Computed values

A neutral Y interstitial in La2Y2O (P4/mmm) (supercell of 30 atoms) was studied in DFT-PBEsol, where its average DOS within approximately ±0.4 eV of the Fermi level equals 0.967 states/eV per atom.

Pb replacing Ag in Ca2Mg3Ag (P63/mmc) (1 out of 6) was studied in DFT-HSE06, where its average DOS within approximately ±0.4 eV of the Fermi level equals 0.491 states/eV per atom.

Within DFT-r2SCAN, a neutral vacancy on the Se sublattice (site 1 of 3) in Sc6PtSe5 (C2/m) (supercell of 36 atoms) is found to have an average DOS within approximately ±0.4 eV of the Fermi level of 0.504 states/eV per atom.

Within DFT (LDA), a neutral Sc-on-Ga antisite defect (next to 2 Co, 7 Ga and 2 Sc) in Sc2CoNiGa10 (P4/mmm) (supercell of 28 atoms) is found to have an average DOS within approximately ±0.4 eV of the Fermi level of 0.374 states/eV per atom.

A neutral vacancy on the Pt sublattice (next to 2 Al and 10 Pt) in Pt7Al (Fm-3m) (supercell of 32 atoms) was studied in SOGGA, where its average DOS within approximately ±0.4 eV of the Fermi level equals 0.957 states/eV per atom.

Within DFT-PBEsol, a neutral vacancy on the C sublattice (next to 4 Ta and 2 Zr) in ZrTa3C4 (I4/mmm) (supercell of 32 atoms) is found to have an average DOS within approximately ±0.4 eV of the Fermi level of 0.314 states/eV per atom.

P replacing C (next to 5 Al) in Al4Zr2C5 (R-3m) (20% P-doped) was studied in MVS, where its average DOS within approximately ±0.4 eV of the Fermi level equals 0.123 states/eV per atom.

Within OFR2, a neutral vacancy on the Pt sublattice (next to 1 S, 3 Se and 2 Te) in ordered PtS0.25Se1.25Te0.5 (Pm) (supercell of 24 atoms) is found to have an average DOS within approximately ±0.4 eV of the Fermi level of 0.331 states/eV per atom.

Within BEEF-vdW, a neutral W-on-Nb antisite defect (site 2 of 4) in Nb4W3 (P1) (supercell of 35 atoms) is found to have an average DOS within approximately ±0.4 eV of the Fermi level of 0.790 states/eV per atom.

Neutral C at an interstitial site in La6PtSe3S2 (P-1) (supercell of 36 atoms) was studied in DFT-r2SCAN, where its average DOS within approximately ±0.4 eV of the Fermi level equals 0.537 states/eV per atom.

AgGa7 (Fm-3m) was studied in DFT-PBEsol (remark: doubtful), where its average DOS within approximately ±0.4 eV of the Fermi level equals 0.403 states/eV per atom.

Within DFT (LDA), Nb4Co3 (P6/mmm) is found to have an average DOS within approximately ±0.4 eV of the Fermi level of 1.106 states/eV per atom.